Simulation summary

Formula, Space group, Functional, Largest atomic moment [μB], Magnetisation [T], Size of the spin polarisation at Fermi level [%], Lead of parallel spins over the best other order [meV per magnetic atom]
Ti₂Si, I4/mmm, r²SCAN, 0.49, 0.00, 0.00, -12